Formula & Theory & Remark & Result \\
\hline
RuH(PF2)2(PF3)2(ads) → RuH(PF2)2(PF3)(ads) + PF3(ads) on Ru(0001) & harmonic transition-state theory on RPBE//rev-vdW-DF2 & a bond is so stretched that an adsorbate may be little more than its pieces; the barrier may be far too high, as the path may not begin at the reactant's lowest pose; the path may not begin at the reactant's pose & log10 k_f(200 °C) in s⁻¹ 5.7; log10 k_f(300 °C) in s⁻¹ 6.9; log10 k_f(400 °C) in s⁻¹ 7.7 \\
surface reaction CH2NH2_ads → CHNH2_ads + H_ads on single-crystal Ir(111) & harmonic transition-state theory on RPBE//rev-vdW-DF2 & - & log10 k_f(200 °C) in s⁻¹ 7.5; log10 k_f(300 °C) in s⁻¹ 8.4; log10 k_f(400 °C) in s⁻¹ 9.1; 300 °C reverse rate constant per site at unit coverages, log10(k/s⁻¹) 7.1 \\
surface reaction CH2N_ads → CH2_ads + N_ads on single-crystal Mo(321) & harmonic transition-state theory on RPBE//rev-vdW-DF2 & - & log10 k_f(200 °C) in s⁻¹ 6.7; log10 k_f(300 °C) in s⁻¹ 7.9; log10 k_f(400 °C) in s⁻¹ 8.7; 300 °C reverse rate constant per site at unit coverages, log10(k/s⁻¹) 3.3 \\
elementary step C2H4* + * → CH2CH* + H* on C54-TiSi2(111) with Si termination & harmonic transition-state theory on optB88-vdW//rev-vdW-DF2 & the same calculation in rev-vdW-DF2 missed its lab check on barriers & log10 k_f(200 °C) in s⁻¹ 6.4; log10 k_f(300 °C) in s⁻¹ 7.5; log10 k_f(400 °C) in s⁻¹ 8.4; 300 °C reverse rate constant per site at unit coverages, log10(k/s⁻¹) 6.6; log10 of the reactive sticking probability at 300 °C -3.1 \\
AlH(CH3)2* + CoCl2* -> AlH(CH3)2Cl* + CoCl* on Al/Co-terminated CoAl (110) & harmonic transition-state theory on RPBE//rev-vdW-DF2 & the program warned about an electronic state; close to its periodic image, so may depend on the cell's size; only an estimate, as no saddle converged; further bonds break past the saddle & log10 of the site-normalized forward rate constant in s⁻¹ at unit coverages, 200 °C 8.9; log10 of the site-normalized forward rate constant in s⁻¹ at unit coverages, 300 °C 9.4; log10 of the site-normalized forward rate constant in s⁻¹ at unit coverages, 400 °C 9.7; 300 °C reverse rate constant per site at unit coverages, log10(k/s⁻¹) 6.4 \\
the reaction Si2H6* + Cl* → SiH3SiH2* + HCl* on Ni-terminated δ-Ni2Si(100) (axes b < a < c) & harmonic transition-state theory on r2SCAN+rVV10//rev-vdW-DF2 & the same calculation in rev-vdW-DF2 missed its lab check on barriers & log10 of the site-normalized forward rate constant in s⁻¹ at unit coverages, 200 °C -1.5; log10 of the site-normalized forward rate constant in s⁻¹ at unit coverages, 300 °C 1.1; log10 of the site-normalized forward rate constant in s⁻¹ at unit coverages, 400 °C 2.9 \\
the reaction CH3C(N)CH2O* → CH3C(N)CHO* + H* on Cu(111) & harmonic transition-state theory on optB88-vdW//rev-vdW-DF2 & the same calculation in rev-vdW-DF2 missed its lab check on barriers & log10 k_f(200 °C) in s⁻¹ 3.7; log10 k_f(300 °C) in s⁻¹ 5.2; log10 k_f(400 °C) in s⁻¹ 6.4; 300 °C reverse rate constant per site at unit coverages, log10(k/s⁻¹) 6.0 \\
SiFN(CH3)2(a) → SiN(CH3)2(a) + F(a) on the Si-terminated (10-12) face of NbSi2 & harmonic transition-state theory on rev-vdW-DF2 & this method missed its lab check on barriers & log10 k_f(200 °C) in s⁻¹ 4.4; log10 k_f(300 °C) in s⁻¹ 6.1; log10 k_f(400 °C) in s⁻¹ 7.3; 300 °C reverse rate constant per site at unit coverages, log10(k/s⁻¹) 5.2 \\
surface reaction CH3CH2CH_ads → CH3CH2C_ads + H_ads on CoSi(100), Co/Si termination & harmonic transition-state theory on rev-vdW-DF2 & this method missed its lab check on barriers & log10 k_f(200 °C) in s⁻¹ 7.4; log10 k_f(300 °C) in s⁻¹ 8.5; log10 k_f(400 °C) in s⁻¹ 9.2; 300 °C reverse rate constant per site at unit coverages, log10(k/s⁻¹) 9.8 \\
elementary step Si2Cl6* + * → SiCl2SiCl3* + Cl* on tetragonal MoSi2(112) with Si termination & harmonic transition-state theory on optB88-vdW//rev-vdW-DF2 & the same calculation in rev-vdW-DF2 missed its lab check on barriers; the saddle is mainly another motion than the bond's breaking & log10 k_f(200 °C) in s⁻¹ 8.9; log10 k_f(300 °C) in s⁻¹ 9.5; log10 k_f(400 °C) in s⁻¹ 9.9; 300 °C reverse rate constant per site at unit coverages, log10(k/s⁻¹) -4.1; log10 of the reactive sticking probability at 300 °C -1.5 \\
reaction CHC* → CH* + C* on Ni/Si-terminated NiSi(010) (axes b < a < c) & harmonic transition-state theory on RPBE//rev-vdW-DF2 & the saddle has no imaginary mode on a rigid slab; the barrier may be too low, as DFT didn't follow the whole path & log10 k_f(200 °C) in s⁻¹ 3.8; log10 k_f(300 °C) in s⁻¹ 5.4; log10 k_f(400 °C) in s⁻¹ 6.6; 300 °C reverse rate constant per site at unit coverages, log10(k/s⁻¹) 4.2 \\
Mo(NH)Cl2_ads → MoCl2_ads + NH_ads on Mo2N(001) (β phase, Mo/N surface termination) & harmonic transition-state theory on RPBE//rev-vdW-DF2 & - & log10 k_f(200 °C) in s⁻¹ 1.0; log10 k_f(300 °C) in s⁻¹ 3.0; log10 k_f(400 °C) in s⁻¹ 4.4; 300 °C reverse rate constant per site at unit coverages, log10(k/s⁻¹) 3.0 \\
the reaction CHCHCHCHCO* + O* → CCHCHCHCO* + OH* on Co(0001) & harmonic transition-state theory on optB88-vdW//rev-vdW-DF2 & the same calculation in rev-vdW-DF2 missed its lab check on barriers & log10 of the site-normalized forward rate constant in s⁻¹ at unit coverages, 200 °C 1.4; log10 of the site-normalized forward rate constant in s⁻¹ at unit coverages, 300 °C 3.5; log10 of the site-normalized forward rate constant in s⁻¹ at unit coverages, 400 °C 5.0; 300 °C reverse rate constant per site at unit coverages, log10(k/s⁻¹) 4.8 \\
AlH(CH3)F* -> AlH(CH3)* + F* on γ-TiAl(110) with Al termination & harmonic transition-state theory on r2SCAN+rVV10//rev-vdW-DF2 & the same calculation in rev-vdW-DF2 missed its lab check on barriers; the slab's lower magnetic state isn't used & log10 k_f(200 °C) in s⁻¹ 6.7; log10 k_f(300 °C) in s⁻¹ 7.8; log10 k_f(400 °C) in s⁻¹ 8.5; 300 °C reverse rate constant per site at unit coverages, log10(k/s⁻¹) 11.4; log10 of the reactive sticking probability at 300 °C 0.0 \\
C2H2* dissociation to 2 CH* on the Al termination of Al3Ta(110) & harmonic transition-state theory on RPBE//rev-vdW-DF2 & - & log10 k_f(200 °C) in s⁻¹ 3.8; log10 k_f(300 °C) in s⁻¹ 5.5; log10 k_f(400 °C) in s⁻¹ 6.7; 300 °C reverse rate constant per site at unit coverages, log10(k/s⁻¹) 7.0; log10 of the reactive sticking probability at 300 °C -1.7 \\
surface step Si3H8* + Cl* ⟶ SiH3SiH2SiH2* + HCl* on CoSi2(111) terminated by Si & harmonic transition-state theory on optB88-vdW//rev-vdW-DF2 & the same calculation in rev-vdW-DF2 missed its lab check on barriers; an adsorbed state has a lower form, perhaps behind a barrier; a lower path, on which other bonds change too, may exist; a lower minimum lies just before the saddle; DFT didn't follow the whole path & log10 of the site-normalized forward rate constant in s⁻¹ at unit coverages, 200 °C 1.5; log10 of the site-normalized forward rate constant in s⁻¹ at unit coverages, 300 °C 3.4; log10 of the site-normalized forward rate constant in s⁻¹ at unit coverages, 400 °C 4.7 \\